Computed values

Compound	Symmetry	Case	Functional	Remark	Result
Ti5S2Se6Te2	P3m1	+1% biaxial strain in the (0001) plane	r2SCAN+rVV10	-	frequency of the lowest Γ-point optical mode (negative values denote imaginary frequencies) 15.77 cm⁻¹
beta-HfMo2O8	C2/c	-2% biaxial strain in the (001) plane	HSE	-	maximum distance from Hf to its first-shell neighbors 2.271 Å; perpendicular strain ε⊥ along the (001) normal 1.620 %
BaAuZn2	R3m	on the lattice of BaCuZn2	PBEsol+SOC	-	average DOS within approximately ±0.2 eV of the Fermi level 0.552 states/eV per atom; ⟨vF⟩ 5.428 10⁵ m/s
AlScZr2	P4mm	-	MACE-MPA-0 (machine-learned potential)	-	E_form -0.21 eV per atom
Na4Se3S	P3m1	-	MACE-MPA-0 (machine-learned potential)	-	volume 25.6 A^3/atom
ZnB2GeO6	R-3	-	GGA-PBEsol	-	calculated Eg^dir 4.077 eV
AlSeCl7	P1	at 2 GPa	r2SCAN0	-	calculated Eg^dir 5.055 eV
CdHg2ZnS4	Amm2	-	GGA-PBEsol	-	volume 23.5 A^3/atom
CsK2LaI6	R3	-	r²SCAN	-	maximum zone-centre phonon frequency ω_max of the modelled cell 132.8 cm⁻¹
Hg2Zn3S5	R3m	-	HSE	-	calculated Eg^dir 1.563 eV
CaAg2GeS4	I222	+0.75% uniaxial strain along [100]	SevenNet-0 (machine-learned potential)	without LO-TO splitting	highest optical phonon frequency at Γ 349 cm⁻¹
YZn2Ge2	P-3m1	-	MS2	doubtful: it includes the strain energy of another functional's geometry	E_form -0.37 eV per atom
Y4Sc2WO12	P1	-	HISS	doubtful	effective mass of electrons 3.91 m0
GaAl2BN4	I-4	-1% biaxial strain in the (001) plane	r²SCAN	-	volume 9.3 A^3/atom
PtRh3Cu2Al6	I4mm	-	r²SCAN	-	average DOS within approximately ±0.4 eV of the Fermi level 0.309 states/eV per atom; maximum zone-centre phonon frequency ω_max of the modelled cell 366.2 cm⁻¹
Sr2Si3Al	P-6m2	-	HSE	doubtful	average DOS within approximately ±0.2 eV of the Fermi level 0.399 states/eV per atom